Simulation summary

crystal	case	functional	d(C–O)_max in the molecule [angstrom]	enlargement of the opening, measured as the mean in-plane movement of the guest's nearest neighbours away from it [angstrom]	displacement of the most displaced sheet atom [angstrom]	sheet deformation energy [eV]	magnetic moment from the integrated net spin density [μ_B]
one CO2 molecule on free-standing monolayer h-BN with a 13-atom hole (the three rings about one B) whose 9 rim atoms each carry one H	at the transition state for passing through	r2SCAN+rVV10	1.169	0.03	0.33	0.03	0.00